1. divanadium nitride (V$_2$N) (P$\bar{3}$1m, no. 162), bound O–vacancy pair, with the vacancy on the V site,, O coordinated by 5 V and 2 N: r²SCAN partial charge on oxygen from Bader analysis -1.25 e, O Bader volume 9.1 Å³
2. Rh(100) surface carrying 10.5 adsorbed fluorine atoms per nm², with no termination before adsorption, removal of one surface atom as Rh(g), lateral cell area of 1.15 nm²: rev-vdW-DF2//r2SCAN+rVV10 (remark: not checked against measurements; an upper bound) ΔE$_{removal}$ at the most favorable site found, with any ligands drawn from the surface 6.34 eV
3. β-Si$_3$N$_4$ (0001) with surface densities of 6.0 nm⁻² for OH and 6.0 nm⁻² for NH, surface N atom (bonded to 2 H and 2 Si; donating 2 H bonds to O; 1.3 Å below the adsorbate-free surface's top heavy atom) beside intact adsorbed Si2Cl6, θ = 0.67 nm⁻²: r2SCAN+rVV10 (remark: the surface is metastable, as it has a lower form; partly dissociated, with a bond stretched by over 18%; a bond of the surface opens) nitrogen–hydrogen bond length 1.03 Å, nitrogen–silicon bond length 1.85 Å, r(H···O) of the shortest donated H-bond 1.93 Å
4. BH2OC(CH3)(CHC(CH3)(O)) adsorbed on Ir(100): rev-vdW-DF2 (remark: this method missed its lab check on binding energies; a bond is so stretched that an adsorbate may be little more than its pieces; a lower, chelated state may have been missed; some starts fell apart, so it may be short-lived) Gibbs adsorption energy within the harmonic approximation at 200 °C and 10 Pa -0.95 eV, Gibbs adsorption energy within the harmonic approximation at 300 °C and 10 Pa -0.64 eV, Gibbs adsorption energy within the harmonic approximation at 400 °C and 10 Pa -0.34 eV
5. (2×1)-reconstructed Si$_{0.5}$Ge$_{0.5}$(100) surface with each dimer atom terminated by one chlorine atom, etch step (*Ge)(*Si)GeCl2 + HCl(g) → (*Ge)GeCl3 + *SiH (HCl breaking the Ge-Si back bond; once the site has reacted with 1 Cl2), at the Ge coordinated before reaction to two Cl (2.18, 2.27 Å), one Si (2.44 Å) and one Ge (2.52 Å), the 2.44 Å bond breaking, 1.22 nm² cell: HSE06-D3(BJ)//r2SCAN+rVV10 (remark: includes the strain of a crowded layer; its k-points omit Γ, so the gap may be too wide; one random arrangement of the alloy) theoretical E$_g$ of the thin slab before reaction, surface states included 1.84 eV, highest occupied level of the slab relative to the vacuum level before reaction -6.55 eV, energy of the lowest unoccupied state of the initial slab, referenced to vacuum -4.70 eV, theoretical thin-slab band gap including surface states after the reaction step and removal of any gaseous product 1.90 eV, highest occupied orbital energy ε$_{HOMO}$ of the slab relative to E$_{vac}$ (post-step, any volatile product removed) -6.69 eV, bottom of the slab's unoccupied states relative to vacuum at the end of the step, with any evolved gas removed -4.79 eV
6. H-terminated Si(100)-(2×1) (one H per dimer atom), band of the C-H stretch of CH2 bonded to C and N (the 4th highest in wavenumber of 4 such; one mode per cell) at the reacting site after the step Si-H* + Hf(NEt2)4 → Si-Hf(NEt2)3* + HNEt2, lateral cell size 1.2 nm²: rev-vdW-DF2 (remark: the product may have lower forms) mean bond distance of the stretching bonds 1.124 Å
7. isolated Al adatom on Au(111) at an A step (square microfacet): RPBE (remark: the same calculation in r2SCAN+rVV10 missed its lab check on barriers; a lower site may have been missed; the adatom is metastable, as it's lower once it enters or rearranges the surface) upper-terrace diffusion barrier (hopping) 0.055 eV, E$_d$ for hopping along the lower side of the step edge 0.687 eV, step-edge crossing barrier for a downward hop, referenced to the adatom at the upper edge 0.115 eV, ES barrier for descent by hopping, E$_{saddle}$(step) − E$_{saddle}$(terrace) 0.060 eV
8. amorphous indium gallium oxide with an atomic In:Ga ratio of 1:1, Ga atom (bonded to 4 O; to 5 O without the defect; 2.37 Å from the defect) at an O vacancy holding two H (charge +2; as one H on metal and a hydroxyl; the missing O was bonded to 3 In and 1 Ga; nearest metals In at 2.0 Å, In at 2.2 Å, Ga at 2.4 Å, In at 2.8 Å and In at 3.8 Å): LAK on r2SCAN geometries (remark: such values missed their lab check; a learned potential made the glass) quadrupole interaction constant C_Q of the ⁷¹Ga nucleus -31.4 MHz
9. HZO (HfZrO$_4$) (Pc, no. 7), aluminum substituting for hafnium complexed with lanthanum substituting for zirconium (AlHf–LaZr), polar orthorhombic phase, Hf and Zr in alternate (001) planes, charge -1, spin 1/2, about C1 symmetry, nucleus: Al with 5 O at 1.84 to 1.98 Å, part of the defect, 1.87 Å from the atom with the most spin: r2SCAN on HSE06 geometries (remark: this charge is never the stable one; the isotropic part lacks core polarization) a$_{iso}$(²⁷Al) -9.90 MHz, ²⁷Al dipolar hyperfine coupling b (A$_∥$ = a$_{iso}$ + 2b) 0.96 MHz
10. reaction Al(dmap)(CH3)2* → Al(CH3)2* + dmap* on Al/Ni-terminated NiAl(110) precovered with 2.4 dmap per nm², 1.64 nm² cell, dmap: 1-dimethylamino-2-propoxide: RPBE//rev-vdW-DF2 (remark: the layer has a lower arrangement that the search missed; the layer rearranges into a higher form than its reference, and a lower one may exist) E$_a$,app (from the gas-phase reactant) 3.21 eV
11. amorphous Ga-Zn oxide (Ga:Zn = 5:1), O atom (bonded to 3 Ga and 1 Zn; 3.76 Å from the defect) at an O vacancy (charge +2; the missing O was bonded to 3 Ga; nearest metals Ga at 2.2 Å, Ga at 2.4 Å, Ga at 2.5 Å, Ga at 2.5 Å and Ga at 2.8 Å): r²SCAN (remark: such values missed their lab check; a learned potential made the glass; includes a lasting rearrangement of the glass) NQCC C_Q for ¹⁷O 3.58 MHz, quadrupolar asymmetry parameter η$_Q$ 0.73
12. amorphous gallium zinc oxide with an atomic Ga:Zn ratio of 1:1, O atom (bonded to 2 Ga and 1 Zn at 1.86 to 1.96 Å), defect-free, melt-quenched sample 5: r2SCAN with semicore states (remark: such values missed their lab check; a learned potential made the glass; the sign means little, as η is near 1) NQCC C_Q for ¹⁷O 3.29 MHz
13. amorphous indium gallium oxide with an atomic In:Ga ratio of 3:1, O atom (bonded to 3 In; 3.93 Å from the defect) at interstitial H (charge -1; as a hydroxyl; nearest metals In at 2.5 Å, In at 2.5 Å, In at 2.8 Å, In at 3.0 Å and In at 3.3 Å): r²SCAN (remark: not checked against measurements; a learned potential made the glass; it may ionize in a larger cell; metals trap two of the electrons, and in HSE06 such forms are almost never as stable as charge +1; includes a lasting rearrangement of the glass; without the cell's charged background, about 0.2 eV higher per unit of positive charge; with the core hole its sign may differ) O 1s binding energy shift in the initial-state approximation, relative to the O mean in the pristine film -0.76 eV, O 1s BE shift (initial state only, same atom, defective minus pristine) 0.00 eV
14. gaseous ReO3, name: rhenium trioxide: G0W0@ωB97X-D3(BJ)//ωB97X-D3(BJ) (remark: not checked against measurements) binding energy of occupied level 1, counted from the highest, with levels of like energy grouped 11.1 eV, binding energy of occupied level 2, counted from the highest, with levels of like energy grouped 12.6 eV, binding energy of occupied level 3, counted from the highest, with levels of like energy grouped 12.7 eV, binding energy of occupied level 4, counted from the highest, with levels of like energy grouped 13.1 eV, binding energy of occupied level 5, counted from the highest, with levels of like energy grouped 15.0 eV, binding energy of occupied level 6, counted from the highest, with levels of like energy grouped 15.1 eV
15. crystalline HfF$_4$ (C2/c), etch reaction HfF4(s) + DME(g) → HfF4(DME)(g) (DME = 1,2-dimethoxyethane): r2SCAN+rVV10 total reaction energy per atom removed 1.21 eV
16. bare Mo(110) surface, C atom (bonded to H, 2 C and Ru; one of 3 alike) of intact adsorbed (benzene)(1,3-cyclohexadiene)ruthenium, θ = 0.89 nm⁻²: r2SCAN ΔSCF on r2SCAN+rVV10 geometries (remark: not checked against measurements; partly dissociated, with a bond stretched by over 18%; a charge-transfer final state, so the main line may lie higher) core-level C 1s binding-energy shift (relative to C bonded to H, 2 C and Ru in gaseous Ru(C6H6)(chd), a weighted mean over 8 such atoms, after adding the adsorbate-free surface's work function) -0.73 eV, final-state (screening) part of the C 1s shift (relative to C bonded to H, 2 C and Ru in gaseous Ru(C6H6)(chd), a weighted mean over 8 such atoms, after adding the adsorbate-free surface's work function) -2.46 eV
17. α-alumina, iridium interstitial (Ir$_\text{i}$), charge +2, spin 1/2, about Ci symmetry, nucleus: Ir with 6 O at 2.03 to 2.22 Å and 2 Al at 2.29 Å, part of the defect and with the most spin: r2SCAN on HSE06 geometries (remark: transition-metal guests' couplings missed their lab check; the orbital term is left out, and may be large; the isotropic part lacks core polarization; in a test radical the isotropic part was over 25% off the all-electron value) anisotropic ¹⁹³Ir hyperfine constant b (A∥ = a + 2b) 16.4 MHz
18. amorphous indium zinc oxide with an atomic In:Zn ratio of 5:1, mean spectrum of 8 random O atoms, quenched structure 2, no defects, broadening of 1 eV, energy axis shifted so the ZnO peak matches experiment: r2SCAN with half a core hole (remark: not checked against measurements; a learned potential made the glass) peak absorption cross section at the oxygen K edge (1st peak out of 2) 1.00 Mb, cross section at the 2nd of 2 maxima in the O K-edge NEXAFS 0.77 Mb
19. clean rutile SnO$_2$(110) slab, ordered monolayer of the carboxylic acid C9H18O2 (R-COOH → RCOO* + H*, R = octyl, H* on a surface anion): rev-vdW-DF2 (remark: not checked against measurements; sensitive to the slab's thickness; a small difference, which magnifies errors; at one density or more, not every molecule is bonded to the surface; at one density or more, protons moved, so the layer isn't quite the equation's product) reaction energy per additional molecule as coverage goes from 3.11 to 4.66 nm⁻² (negative if favourable) -1.4 eV
20. hexagonal La2O3 (P-3m1), Al on La's site next to Hf on La's site, in its lowest form at each charge: HSE (remark: not checked against measurements) ε(+1/-1) − E$_{VBM}$ at ΔV/V = -1.5% (hydrostatic) 4.812 eV, ε(+1/-1) − E$_{VBM}$ at ΔV/V = +1.5% (hydrostatic) 4.778 eV, (+1/-1) charge transition level above the VBM at -2% biaxial strain in the (001) plane 4.941 eV, (+1/-1) charge transition level above the VBM at +2% biaxial strain in the (001) plane 4.590 eV, Fermi level above E$_V$ at which the stable charge state changes between +1 and -1, for the lowest-energy defect orientation at -1% strain under uniaxial stress along [100] 4.764 eV, Fermi level above E$_V$ at which the stable charge state changes between +1 and -1, for the lowest-energy defect orientation at +1% strain under uniaxial stress along [100] 4.740 eV
21. θ-TaN (P-6m2), C on N's site next to a vacancy of N, in the lowest form on its migration path: r²SCAN (remark: a rival form or path lies close; not checked against measurements) P$_{min}$, lowest principal value of the elastic dipole tensor P$_{ij}$ (P > 0 for expansion) 0.2 eV, P$_2$, elastic dipole tensor eigenvalue with P$_1$ ≤ P$_2$ ≤ P$_3$ (positive for expansion) 1.8 eV, highest principal component of the elastic dipole tensor, P$_{max}$ (positive for expansion of the host) 5.9 eV
22. PZT 50/50 (Pb$_2$ZrTiO$_6$) (R3m, no. 160), barium substituting for lead (BaPb), 3a site, CN = 9 (O), d$_{avg}$ = 2.77 Å: HSE (remark: this charge state isn't settled) Ba–O nearest-neighbour bond length for charge +4 2.70 Å, distance of the Ba atom from the lattice site, charge +4 0.34 Å, Ba–O nearest-neighbour bond length for charge 0 2.77 Å, distance of the Ba atom from the lattice site, charge 0 0.29 Å
23. amorphous indium gallium oxide with an atomic In:Ga ratio of 1:5, O atom (bonded to 3 Ga; 3.11 Å from the defect) at interstitial H (charge -1; as a hydroxyl; nearest metals Ga at 2.4 Å, Ga at 2.6 Å, Ga at 2.7 Å, Ga at 2.7 Å and Ga at 2.8 Å): r²SCAN (remark: not checked against measurements; a learned potential made the glass; metals trap two of the electrons, and in HSE06 such forms are almost never as stable as charge +1; without the cell's charged background, about 0.2 eV higher per unit of positive charge; with the core hole its sign may differ) O 1s binding energy shift in the initial-state approximation, relative to the O mean in the pristine film 0.00 eV, O 1s BE shift (initial state only, same atom, defective minus pristine) -0.05 eV
24. OH-terminated α-cristobalite SiO$_2$(101) with 4.9 single Si-OH groups per nm², band of the C-H stretch of CH bonded to two C and Ru (5 modes per cell) at the reacting site before the step O-Ru(C5H5)* + HCOOH → O-Ru(O2CH)* + CpH (earlier: RuCp2 binds at O-H and loses Cp as CpH), lateral cell size 1.6 nm²: rev-vdW-DF2 mean bond distance of the stretching bonds 1.090 Å